- BaMg₅Bi₄(0001) (P3̄m1, no. 164), top layer half a layer of Mg, then Bi: r2SCAN+rVV10 azimuthally averaged tensile surface stress -0.9 N/m
- Ca₅AuZn₂(101) (I4/mcm, no. 140), top layer half a layer of Ca, then Ca and Zn: r²SCAN azimuthally averaged tensile surface stress 0.7 N/m
- LaFe2Al8 (Pbam), (110) surface, ending in half a plane of Al over Al: r²SCAN azimuthally averaged tensile surface stress 1.4 N/m
- BaPdSn(010) (P2₁/c, no. 14), top layer BaSn, then Pd: r²SCAN azimuthally averaged tensile surface stress 0.9 N/m
- Sc₄SeS₅(001) (C2/m, no. 12), top layer half a layer of S, then S and Sc: r²SCAN azimuthally averaged tensile surface stress -0.3 N/m
- ErH₃(0001) (P3̄c1, no. 165), top layer 3 H, then H: r²SCAN azimuthally averaged tensile surface stress 1.4 N/m
- BaCaZn₂Ge₂(101̄1) (P3̄m1, no. 164), top layer half a layer of Ca, then Zn: r²SCAN azimuthally averaged tensile surface stress 1.1 N/m
- La3Ni4P4O2 (I4/mmm), (1013) surface, ending in Ni2P2O over La: r²SCAN azimuthally averaged tensile surface stress -0.4 N/m
- InSe(001) (I4/mmm, no. 139), top layer In, then Se: r²SCAN azimuthally averaged tensile surface stress 1.5 N/m
- NiPd₂Zn₃(100) (P4/mmm, no. 123), top layer half a layer of Zn, then NiPd₂: r²SCAN azimuthally averaged tensile surface stress 2.2 N/m
- Sn5S6 (C2/m), (131) surface, ending in Sn5S6 over Sn5S6: r2SCAN+rVV10 azimuthally averaged tensile surface stress -0.6 N/m
- Sc₆Zr₂O(100) (C2/m, no. 12), top layer Zr, then Sc: r²SCAN azimuthally averaged tensile surface stress 0.3 N/m
- TiRhIrZn (F-43m), (110) surface, ending in TiRhIrZn over TiRhIrZn: r²SCAN azimuthally averaged tensile surface stress 3.2 N/m
- ZrGe (Pnma), (001) surface, ending in Zr over Ge: r²SCAN azimuthally averaged tensile surface stress 1.1 N/m
- Eu₂PdH₄(001) (Pnma, no. 62), top layer EuPdH, then H: r²SCAN azimuthally averaged tensile surface stress 0.8 N/m
- BaRh₂P₂(103) (I4/mmm, no. 139), top layer Rh, then P: r²SCAN azimuthally averaged tensile surface stress -0.1 N/m
- ZrRuSi(101̄0) (P6̄2m, no. 189), top layer Zr, then Si: r²SCAN azimuthally averaged tensile surface stress 4.0 N/m
- Ca₅SnTe₆(131) (C2/m, no. 12), top layer Ca₅SnTe₆, then Ca₅SnTe₆: r2SCAN+rVV10 azimuthally averaged tensile surface stress 0.6 N/m
- HgCdSe₂(100) (Pmn2₁, no. 31), top layer HgCdSe₂, then HgCdSe₂: r2SCAN+rVV10 azimuthally averaged tensile surface stress 0.3 N/m
- Ruddlesden-Popper Sr₃Fe₂O₇(103), top layer O, then half a layer of Sr and FeO: r²SCAN azimuthally averaged tensile surface stress -0.1 N/m
- Sc6GeTe3Se2 (C2/m), (10-1) surface, ending in Sc over 2 Sc: r²SCAN azimuthally averaged tensile surface stress 1.7 N/m
- SrLaCu₂Si₂(0001) (P3̄m1, no. 164), top layer half a layer of Sr, then CuSi: r²SCAN azimuthally averaged tensile surface stress 0.0 N/m
- Sc₆Zr₂N(010) (C2/c, no. 15), top layer 4 Sc, then Sc₂Zr₂N: r²SCAN azimuthally averaged tensile surface stress 1.8 N/m
- AgF(101̄0) (P6₃/mmc, no. 194), top layer Ag, then 2 F: r²SCAN azimuthally averaged tensile surface stress -0.3 N/m